With r²SCAN+D3(BJ), we obtain for AlIn5Ga2Te3Se5 (Pm) an orientationally averaged effective hole mass (harmonic average) of 0.260 m0 and an energy of mixing ΔE_mix (reference states: In6Ga2Te3Se5 and Al6Ga2Te3Se5, both in space group Pm) of 3.461 meV/atom.